DFT results

At the PBE bands corrected to HSE06 with PBE electron-phonon scattering, in an energy-diffusion equation level, a 3C-BN voltage-blocking layer 30 µm thick with a dopant concentration of 2·10¹⁵ cm⁻³ shows a field at which electrons ionise 10⁴ times per cm of 7.37 MV/cm.